Calculated properties

According to RPBE against the same mixture, rock-salt NbC (space group Fm-3m) (compare: mixture) has an energy in RPBE above the mixture of its competing phases of 33 meV per atom.
At the RPBE against the same mixture level, CsTcH$_8$ (cesium technetium hydride) (space group Cc) (compare: mixture) shows an energy in RPBE above the mixture of its competing phases of 86 meV per atom.
At the RPBE against the same mixture level, W$_3$Ni$_3$C (tungsten nickel carbide) (space group Fd$\bar{3}$m) (compare: mixture) shows an energy in RPBE above the mixture of its competing phases of 66 meV per atom.
According to RPBE against the same mixture, NaAlSnO4 (space group P-6, no. 174) (compare: mixture) has an energy in RPBE above the mixture of its competing phases of 92 meV per atom.
At the RPBE against the same mixture level, Zn$_4$Cs$_3$Sb$_5$O$_{18}$ (space group P321) (compare: mixture) shows an energy in RPBE above the mixture of its competing phases of -25 meV per atom.
At the RPBE against the same mixture level, K2TiSiO5 (space group C2/m, no. 12) (compare: mixture) shows an energy in RPBE above the mixture of its competing phases of -52 meV per atom.
According to RPBE against the same mixture, Co2IO6 (space group P312) (compare: mixture) has an energy in RPBE above the mixture of its competing phases of 124 meV per atom.
At the RPBE against the same mixture level, Y$_2$Rh$_3$PtSi$_4$ (yttrium rhodium platinum silicide) (space group Ibam) (compare: mixture) shows an energy in RPBE above the mixture of its competing phases of 20 meV per atom.
At the RPBE against the same mixture level, IrTeBr (space group P63mc) (compare: mixture) shows an energy in RPBE above the mixture of its competing phases of 5 meV per atom.
According to RPBE against the same mixture, intermetallic GdMgPd$_2$ (space group Fm$\bar{3}$m) (compare: mixture) has an energy in RPBE above the mixture of its competing phases of 36 meV per atom.
At the RPBE against the same mixture level, β-Cu2P2O7 (space group C2/m) (compare: mixture) shows an energy in RPBE above the mixture of its competing phases of 4 meV per atom.
At the RPBE against the same mixture level, CaPt(CN)2 (space group Amm2) (compare: mixture) shows an energy in RPBE above the mixture of its competing phases of 160 meV per atom.
At the RPBE against the same mixture level, D88 Zr$_5$Si$_3$ (compare: mixture) shows an energy in RPBE above the mixture of its competing phases of 21 meV per atom.
At the RPBE against the same mixture level, Be$_4$ReN$_5$ (beryllium rhenium nitride) (space group Cc) (compare: mixture) shows an energy in RPBE above the mixture of its competing phases of 106 meV per atom.
According to RPBE against the same mixture, BaAuO2Br (space group Ama2) (compare: mixture) has an energy in RPBE above the mixture of its competing phases of 204 meV per atom.
At the RPBE against the same mixture level, Ru$_7$B$_3$ (ruthenium boride) (space group P6$_3$mc) (compare: mixture) shows an energy in RPBE above the mixture of its competing phases of 56 meV per atom.
According to RPBE against the same mixture, Hf$_3$GeO$_8$ (space group Pca2$_1$) (compare: mixture) has an energy in RPBE above the mixture of its competing phases of 26 meV per atom.
According to RPBE against the same mixture, Cs$_2$CeP$_2$O$_8$ (space group P$\bar{3}$m1) (compare: mixture) has an energy in RPBE above the mixture of its competing phases of -44 meV per atom.
At the RPBE against the same mixture level, intermetallic ScNi$_2$Al$_3$ (space group P6/mmm) (compare: mixture) shows an energy in RPBE above the mixture of its competing phases of 29 meV per atom.
At the RPBE against the same mixture level, rhombohedral lead zirconium oxide (space group R3c) (compare: mixture) shows an energy in RPBE above the mixture of its competing phases of 27 meV per atom.
At the RPBE against the same mixture level, SrCuSb (strontium copper antimonide) (space group P6$_3$/mmc) (compare: mixture) shows an energy in RPBE above the mixture of its competing phases of -65 meV per atom.
At the RPBE against the same mixture level, nickel trihydroxide (Ni(OH)$_3$) (space group R3) (compare: mixture) shows an energy in RPBE above the mixture of its competing phases of -16 meV per atom.
At the RPBE against the same mixture level, ZnAu$_2$RhO$_4$ (zinc gold rhodium oxide) (space group P2/m) (compare: mixture) shows an energy in RPBE above the mixture of its competing phases of 19 meV per atom.
According to RPBE against the same mixture, TmPd2Sb (space group Fm-3m, no. 225) (compare: mixture) has an energy in RPBE above the mixture of its competing phases of 81 meV per atom.
According to RPBE against the same mixture, CuMnF$_4$ (copper manganese fluoride) (space group I4/mcm) (compare: mixture) has an energy in RPBE above the mixture of its competing phases of 43 meV per atom.
At the RPBE against the same mixture level, Ta$_6$Ni$_2$C$_3$S$_6$ (space group P$\bar{3}$m1) (compare: mixture) shows an energy in RPBE above the mixture of its competing phases of 7 meV per atom.
According to RPBE against the same mixture, ScAlN2 (space group R-3m) (compare: mixture) has an energy in RPBE above the mixture of its competing phases of 182 meV per atom.
At the RPBE against the same mixture level, intermetallic SrCuBi (space group P6$_3$/mmc) (compare: mixture) shows an energy in RPBE above the mixture of its competing phases of 13 meV per atom.
At the RPBE against the same mixture level, Ba2BiTaO6 (space group R-3) (compare: mixture) shows an energy in RPBE above the mixture of its competing phases of 20 meV per atom.
At the RPBE against the same mixture level, Zr$_2$Ni$_3$Si (zirconium nickel silicide) (space group P6$_3$/mmc) (compare: mixture) shows an energy in RPBE above the mixture of its competing phases of 57 meV per atom.
According to RPBE against the same mixture, CaIr$_4$Zn$_2$Ge$_2$ (calcium iridium zinc germanide) (space group I4/mmm) (compare: mixture) has an energy in RPBE above the mixture of its competing phases of 44 meV per atom.
At the RPBE against the same mixture level, intermetallic Pr$_3$Pt$_3$Bi$_4$ (space group I$\bar{4}$3d) (compare: mixture) shows an energy in RPBE above the mixture of its competing phases of 65 meV per atom.